Computed values

the aqueous cleavage of the Si-N bond of SiF3-NHSiH3 (a cluster model of silicon nitride) by H2PO4⁻, 3 further explicit waters, etchant at 1 mol/L, associative path | LC-ωPBE-D3(BJ)/SMD//B3LYP-D4 (remark: this method missed its lab check; the change with temperature is unreliable; ωB97M-V's Si-N barriers are far below those from measured etch rates) | log10 of the Eyring rate per bond in s⁻¹ (80 °C, 1 mol/L of etchant): 6.8 | log10 of the Eyring rate per bond in s⁻¹ (160 °C, 1 mol/L of etchant): 7.3
gas-phase dissociative ionization e⁻ + Si(SiMe3)Cl3 → Si(SiMe3)Cl2 + Cl⁺ + 2 e⁻ | PBE0-D3(BJ)//ωB97X-D3(BJ) (remark: not checked against measurements) | thermochemical threshold energy at 0 K: 17.49 eV
N2 adsorbed on bare α-quartz SiO2(0001), closed by siloxane bridges, coverage 0.70 per nm², intact | r2SCAN+rVV10 | deformation energy of the surface: 0.00 eV | deformation energy of the adsorbate: 0.00 eV | interaction energy of the deformed adsorbate and surface: -0.11 eV | nonlocal dispersion term of the adsorption energy: -0.08 eV | zero-point energy change on adsorption: 0.01 eV | highest harmonic wavenumber of the adsorbate: 2428 cm-1
MgAl2O4 (space group Fd-3m), cleavage on the (311) plane, spinel structure, a cut that shares one atomic plane's atoms between the two sides, with O outermost on both sides | r2SCAN+rVV10 on r2SCAN geometries (remark: not checked against measurements; may depend on the slab's thickness; this cut was chosen for its relaxed work, and a flat one may break fewer bonds) | rigid work of separation (both faces together, unrelaxed): 6.14 J/m²
[SnCl4(OH)2]²⁻ anion in water, octahedral structure, 2S + 1 = 1 | ωB97M-V/SMD//B3LYP-D4 with 12 explicit outer waters | total intrinsic atomic orbital charge on the outer waters: -0.38 e
bare TiN(100), reaction Mo(MeCp)(CO)2(NO) → Mo(MeCp)(CO)(NO)* + CO* (Mo(MeCp)(CO)2(NO) = dicarbonyl(methylcyclopentadienyl)(nitrosyl)molybdenum), 1.16 nm² cell | RPBE//r2SCAN+rVV10 (remark: r2SCAN+rVV10 missed its lab check on barriers) | activation barrier (from the adsorbed state): 1.29 eV | transition-state energy (relative to the separated reactants): 0.89 eV
NH2 adsorbed on Ru(0001) with an O precoverage of 11.8 nm⁻², supercell area of 1.02 nm² | r2SCAN+rVV10//rev-vdW-DF2 (remark: the same calculation in rev-vdW-DF2 missed its lab check on clean surfaces) | formation energy (against NH3(g) and H2(g)): -0.33 eV | change in adsorption energy from the clean surface (positive if weaker): 0.48 eV
F on O's site in amorphous InGaZnO4, at an O site originally bonded to In at 2.05 Å, In at 2.06 Å, In at 2.12 Å | r2SCAN (remark: a learned potential made the glass; not checked against measurements; one site in one model; in a larger cell the conduction band may take its electrons; includes a lasting rearrangement of the glass) | transition level below conduction band (+1/-1): -1.32 eV
CH3CH(CH3)O on the (111) surface of rhodium | r2SCAN+rVV10//rev-vdW-DF2 (remark: the same calculation in rev-vdW-DF2 missed its lab check; the slab's lower magnetic state isn't used) | formation energy (against CH4(g), H2O(g) and H2(g)): 1.56 eV
a free-standing (001) film of 6 cation layers cut from monoclinic (P21/c) Hf0.5Zr0.5O2, Hf and Zr in alternate planes, bare | r2SCAN on r2SCAN+rVV10 geometries (remark: not checked against measurements) | surface energy (mean of both faces): 1.67 J/m2 | energy relative to the bulk monoclinic (P21/c) phase: 462.4 meV per cation | energy of the crystal that it was cut from relative to the bulk monoclinic (P21/c) phase: 0.3 meV per cation | magnitude of the difference between its faces' vacuum levels: 0.10 eV
amorphous InSnO_x with In/Sn = 1/1 (atomic ratio) | r2SCAN (remark: a learned potential made the glass; not checked against measurements) | mean In-O bond length: 2.194 Å | mean Sn-O bond length: 2.082 Å | mean coordination number of In: 5.65 | mean coordination number of Sn: 5.80 | mean coordination number of O: 3.27
clean (111) facet of Cu, tetrakis(dimethylamido)hafnium adsorbed on a full inhibitor layer of benzenethiol (bound by PhSH → C6H5S* + ½ H2; 5.4 per nm²), surface cell area 1.48 nm² | transition-state theory on r2SCAN+rVV10 (remark: not checked against measurements; with estimated vibrations) | log10 of the rate constant of molecular desorption in s⁻¹ (150 °C): 12.6
bare α-Al2O3(0001), C atom (in CH3; bonded to 3 H, and to Al of the surface) of reacted SiMe3(OMe) (split into C3H9OSi (on Al and O) and CH3 (on Al)), coverage 0.73 per nm² | r2SCAN on r2SCAN+rVV10 geometries (remark: other products may be lower) | Bader charge of C (ground state): -0.67 e | Bader charge of C (with the core hole, counting its charge): -1.33 e | adsorbate's gain of Bader electrons with the core hole (which overstates the charge transfer): 0.16
amorphous 1:1:2 indium-gallium-zinc oxide, H atom (neighbours Zn at 1.68 Å (which has 3 O), In at 1.88 Å (5 O); nearest O at 2.73 and 2.77 Å) at an O vacancy holding one H (charge 0; as H on metal; the missing O was bonded to 3 In and 1 Zn; nearest metals Zn at 1.9 Å, In at 2.2 Å, In at 2.8 Å, In at 3.4 Å and Zn at 3.8 Å) | HSE06 on r2SCAN geometries (remark: not checked against measurements; a learned potential made the glass; this form is never the stable one in HSE06) | isotropic ¹H hyperfine coupling: 9.8 MHz | principal ¹H hyperfine value (smallest in size): 7.9 MHz | principal ¹H hyperfine value (middle in size): 8.1 MHz | principal ¹H hyperfine value (largest in size): 13.5 MHz
β-gallium oxide, Ag-for-Ga substitution (Ag_Ga), on Ga bonded to 6 O at 2.00 Å on average, magnetization 2 μB per cell at charge 0 and 1 μB per cell at charge -1 | HISS | mass-weighted displacement ΔQ between the charge states (0/-1): 2.08 amu^½ Å | largest displacement of an atom between the charge states (0/-1): 0.27 Å
CH3N(CH2)CCH2(a) → CH2CN(CH2)CH2(a) + H(a) on the Si-terminated (111) face of NiSi2 | r2SCAN+rVV10//rev-vdW-DF2 (remark: the same calculation in rev-vdW-DF2 missed its lab check; the barrier may be too low, as DFT didn't follow the whole path) | activation barrier from the adsorbed reactant: 0.89 eV
rutile TiO2 with 2 Al for Ti and 1 O vacancy in 12 formula units, lowest arrangement found, stress-free | r2SCAN+rVV10 (remark: not checked against measurements) | energy relative to 0.833 rutile TiO2 + 0.083 corundum Al2O3: 154.6 meV per formula unit
stack of α-In2Se3 (fourfold side up), α-In2Se3 (fourfold side down) and α-In2Se3 (fourfold side down) (bottom to top) in AcBbA BaAcB AbBcA stacking, stacking listed bottom to top, anions in uppercase | LDA (remark: not checked against measurements; rough, as the gap is nearly or fully closed; the LDA lacks long-range dispersion) | interlayer binding energy (per interface): 10.68 meV/Å²
HfO2:Al,Ce (P21/c monoclinic), Al on 12.5% and Ce on 6.25% of cation sites, compensating vacancies on 3.12% of O sites, 0 GPa, Hf26Al4Ce2O62 quasirandom supercell, single configuration | r2SCAN+rVV10 (remark: not checked against measurements) | Hill bulk modulus: 197 GPa | Hill shear modulus: 90 GPa
Al(C2H5)2Cl(a) → Al(C2H5)2(a) + Cl(a) on the Al-terminated (100) face of RuAl | rev-vdW-DF2 (remark: this method puts whole depositions too far uphill) | reaction energy (each species adsorbed separately): 0.55 eV
gas-phase reaction Mo(iPr)Cl5 → MoCl5 + iPr | ωB97M-V//PBE0-D3(BJ) (remark: unsure, as CCSD(T) disagrees) | bond dissociation enthalpy at 298 K: 49.5 kJ/mol | Gibbs energy of reaction at 298 K and 1 bar: -11 kJ/mol | Gibbs energy of reaction at 500 K and 1 bar: -52 kJ/mol | Gibbs energy of reaction at 700 K and 1 bar: -91 kJ/mol
β-silicon nitride, missing N atom complexed with a missing Si atom (v_N–v_Si), charge 0, spin 1/2, on the N site with 3 Si at a mean 1.73 Å, about Cs symmetry, nucleus: N with 2 Si at 1.62 to 1.63 Å, 3.06 Å from the atom with the most spin, mean of 2 alike | r2SCAN on HSE06 geometries | quadrupole coupling eQVzz/h of ¹⁴N: -0.90 MHz | net spin on the atom (in its Voronoi cell): 0.080 electrons
amorphous In-Ga oxide (In:Ga = 1:1), In atom (neighbours O at 2.07, 2.14, 2.19, 2.23, 2.25 and 2.51 Å; nearest metal Ga at 2.98 Å; 4.07 Å from the defect) at an O vacancy (charge +1; the missing O was bonded to 1 In and 2 Ga; nearest metals Ga at 1.7 Å, Ga at 2.0 Å, In at 2.3 Å, In at 3.5 Å and In at 3.5 Å) | r2SCAN (remark: not checked against measurements; a learned potential made the glass; this method's Ga and In couplings were 30 to 70% too small in two measured radicals; the isotropic part lacks core polarization; this form is never the stable one in HSE06) | isotropic ¹¹⁵In hyperfine coupling: 122 MHz | principal ¹¹⁵In hyperfine value (smallest in size): 119 MHz | principal ¹¹⁵In hyperfine value (middle in size): 119 MHz | principal ¹¹⁵In hyperfine value (largest in size): 129 MHz
gas-phase reaction AlH2(OiPr) → AlH3 + Me2CO | ωB97M(2)//PBE0-D3(BJ) (remark: not checked against measurements) | reaction enthalpy at 298 K: 185.7 kJ/mol
ZB indium phosphide, P antisite on the In site complexed with a H interstitial (P_In–H_i), ground-state configuration in each charge state | DD-r2SCAN | lowest principal value of the elastic dipole (positive if it expands the crystal) (charge +1, Fermi level at the valence band top): -4.6 eV | middle principal value of the elastic dipole (positive if it expands the crystal) (charge +1, Fermi level at the valence band top): -4.6 eV | highest principal value of the elastic dipole (positive if it expands the crystal) (charge +1, Fermi level at the valence band top): 6.2 eV
SiIOC(CH3)(CHC(CH3)(O))_ad → acac_ad + SiI_ad on RuSi(110) (CsCl prototype, Ru/Si termination), acac: acetylacetonate | harmonic transition-state theory on rev-vdW-DF2 (remark: this method missed its lab check on barriers) | log10 of the forward rate constant in s⁻¹ (200 °C): 6.1 | log10 of the forward rate constant in s⁻¹ (300 °C): 7.1 | log10 of the forward rate constant in s⁻¹ (400 °C): 7.8 | log10 of the backward rate constant in s⁻¹ (300 °C, per site at unit coverages): 11.5
a free-standing (111) film of 5 cation layers cut from polar orthorhombic (Pca21) ZrO2, polar axis c, with 1 × (O replaced by N on the positive face and H⁺ added on the negative face) per 46 Å² cell | r2SCAN+rVV10 (remark: not checked against measurements) | mean bond length of OH bound to 2 cations (at the polarization's negative face): 2.22 Å | mean Bader charge of OH bound to 2 cations (at the polarization's negative face): -0.72 e
gaseous SiF2(OSiMe3), name: difluoro(trimethylsiloxo)silicon | B2GP-PLYP-D3(BJ)//ωB97X-D3(BJ) (remark: not checked against measurements) | vertical ionization energy: 9.18 eV | adiabatic ionization energy (the cation is rearranged): 5.90 eV | vertical electron affinity: 1.03 eV | adiabatic electron affinity: 1.98 eV | anion vertical detachment energy: 3.02 eV
the gas-phase dissociative electron attachment e⁻ + RuH(PF3)2 → Ru(PF3)2⁻ + H | r2SCAN-D4//ωB97X-D3(BJ) (remark: not checked against measurements) | thermochemical threshold energy at 0 K: 0.88 eV
N dangling bond (backed by three Al) with O in place of the N near the interface of Al2O3 on Al0.25Ga0.75N(0001), 1.3 Å into the Al0.25Ga0.75N from its (000-1) nitrogen-face interface with Al2O3 (interface 2) | HSE06 (remark: one site in one model; shallow levels aren't counted) | stable charge with the Fermi level at the VBM of Al0.25Ga0.75N: 1 e | stable charge with the Fermi level at the CBM of Al0.25Ga0.75N: 0.00 e
the reaction SiH2Cl2(g) → 1/2 Si(s) + 1/2 SiCl4(g) + H2(g) | r2SCAN+rVV10//rev-vdW-DF2 (remark: not checked against measurements) | electronic reaction energy: -0.09 eV | reaction free energy with each gas at 1 bar (200 °C): -0.27 eV | reaction free energy with each gas at 1 bar (300 °C): -0.30 eV | reaction free energy with each gas at 1 bar (400 °C): -0.33 eV
gas-phase dissociative electron attachment e⁻ + Zr(CH2Ph)Cl3 → Zr(CH2Ph)Cl2⁻ (rearranged) + Cl | PBE0-D3(BJ)//ωB97X-D3(BJ) (remark: not checked against measurements) | thermochemical threshold energy at 0 K: 2.94 eV